DFT results

At the ωB97M-V//ωB97X-D3(BJ) level, the gas-phase dissociation SiCl(OEt)⁻ → Si(OEt) + Cl⁻ (remark: not checked against measurements) shows an E_diss at 0 K of 1.49 eV.
At the DFT (r2SCAN) level, hydrogen interstitial defect in amorphous In-Ga-Zn oxide of metal composition In:Ga:Zn = 1:1:4 (structure 4, 156 atoms per cell, E_F = E_C, μ = ½E(H2)) (remark: a learned potential made the glass; the activation energy is too high, to judge by measurements) shows an E_form,min + E_mig (long-range), charge +1 of 0.07 eV.
According to r2SCAN ΔSCF on r2SCAN+rVV10 geometries, a surface Ni atom (bonded to 5 Si, and to In of the adsorbate; 0.1 Å below the adsorbate-free surface's top heavy atom) beside intact adsorbed InMe3 on bare NiSi(010), in the setting Pnma, whose b is the shortest axis (coverage 0.89 per nm²) (remark: its lab check passed, but had no case like this; the thin slab distorts; the surface is metastable, as it has a lower form; partly dissociated, with a bond stretched by over 18%; at best metastable, as a reacted form is lower) has a ΔBE(Ni 2p3/2) vs. the substrate peak of -0.57 eV, an initial-state contribution to the substrate-referenced nickel 2p3/2 binding-energy shift of -0.58 eV and a Ni 2p3/2 core-level shift from the substrate line (final-state part only) of 0.01 eV.
At the rev-vdW-DF2 level, CpH adsorbed on Si-terminated NiSi2(111) (remark: this method missed its lab check on binding energies) shows an adsorption Gibbs free energy ΔG_ads(T, p) at T = 200 °C and p = 10 Pa, harmonic approximation of -0.04 eV, an adsorption Gibbs free energy ΔG_ads(T, p) at T = 300 °C and p = 10 Pa, harmonic approximation of 0.24 eV and an adsorption Gibbs free energy ΔG_ads(T, p) at T = 400 °C and p = 10 Pa, harmonic approximation of 0.52 eV.
At the hybrid DFT (HSE06) level, HfRh3B [Pm-3m] (r2SCAN structure) (remark: its Fermi surface is small, so slight doping could change this greatly; it has a gap, or nearly one, in some functional, so may be no metal) shows an average Fermi velocity of 4.31 ×10⁵ m/s.
At the r2SCAN+rVV10 level, the reaction CoCp(CO)2 → Co(C5H5)(CO)* + CO (CoCp(CO)2 = dicarbonyl(cyclopentadienyl)cobalt) on amorphous SiO2 with 4.1 OH per nm² (1.45 nm² cell) (remark: not checked against measurements; one patch of a glass that a learned potential made; the slab has a lower form) shows a ΔE, separated reactants → adsorbed products of 1.17 eV, an overall reaction energy, separated reactants to separated products of 1.35 eV and an E_des of the gaseous product of 0.18 eV.
At the DFT (r2SCAN) level, an In atom (bonded to 4 O at 2.01 to 2.15 Å) in In-Ga-Zn oxide (amorphous, 2:2:1 metal atomic ratio) (sample 1, generated by quenching, no defect introduced) (remark: such values missed their lab check, which had only other elements; a learned potential made the glass) shows a ¹¹⁵In quadrupolar coupling constant C_Q of -285 MHz and a quadrupolar asymmetry parameter η_Q of 0.63.
According to B2GP-PLYP-D3(BJ)//ωB97X-D3(BJ), vapor-phase Mo(CO)5(PF3) splitting into neutral Mo(CO)4(PF3) and CO fragments (remark: not checked against measurements) has a BDE at 0 K of 1.80 eV.
At the r2SCAN+rVV10 level, the reaction Zn(C2H5)2(g) + H* → ZnC2H5* + C2H6(g) (exchange with a surface group; the molecule's C atom bonds to the surface group's H atom, and the rest of the molecule stays on the surface) at a surface P atom on H:InP(001)-2×2 (one H per dimer, 1.39 nm² cell) shows a zero-point vibrational energy (ZPVE) correction to the barrier height, measured from the adsorbed state of -0.07 eV, a ZPE correction to the transition state energy, referenced to the separated reactants of -0.06 eV, a ZPE(adsorbed state before reaction) − ZPE(separated reactants) of 0.01 eV and a zero-point energy correction to the reaction energy from the separated reactants to the separated products of 0.09 eV.
At the HSE06-D3(BJ)//r2SCAN+rVV10 with a CCSD(T) cluster correction level, the etch step (*Ge)(*GeH)2GeH + HF(g) + H2O(g) → (*Ge)(*GeH)2GeF + H2(g) + H2O(g) (HF replacing H, with H2O as the proton's relay) on H-covered Ge(110) with one adatom bound to each topmost Ge (1.36 nm² surface cell) (remark: not checked against measurements) shows an energy of co-adsorption of both molecules prior to reaction (exothermic negative) of -0.58 eV, an overall reaction energy (isolated reactants to isolated products) of -0.25 eV, an energy of reaction from infinitely separated reactants to surface-bound products prior to desorption of -0.58 eV and an energy cost of releasing both volatile products from the surface into the gas phase of 0.34 eV.
According to transition-state theory on rev-vdW-DF2//r2SCAN+rVV10, the reaction RuCp2 → C10H9Ru* + H* (by C-H scission; RuCp2 = bis(cyclopentadienyl)ruthenium) at a full inhibitor layer of ethanol (bound by EtOH → C2H5O* + ½ H2; 5.7 per nm²), less one molecule per cell, on bare Ru(0001) slab (10 Pa gas pressure, 1.57 nm² cell) (remark: not checked against measurements; assumes that the H is carried off; from a constrained structure, not a true saddle; the inhibitors move aside, over an unknown barrier; the top may be a constrained point on the way into the layer; with estimated vibrations) has a base-10 logarithm of the per-site net rate in s⁻¹ at 150 °C, assuming no competing reactions of 0.2, a base-10 logarithm of the per-site net rate in s⁻¹ at 250 °C, assuming no competing reactions of 0.0 and a base-10 logarithm of the per-site net rate in s⁻¹ at 350 °C, assuming no competing reactions of 0.0.
According to r2SCAN+rVV10//rev-vdW-DF2, breakdown of CNH already adsorbed on Hf/N-terminated HfN(100) into NH* and adsorbed C (remark: the same calculation in rev-vdW-DF2 missed its lab check; the program warned about an electronic state; the barrier may be too low, as DFT didn't follow the whole path) has a transition-state energy relative to the adsorbed reactant of 1.24 eV.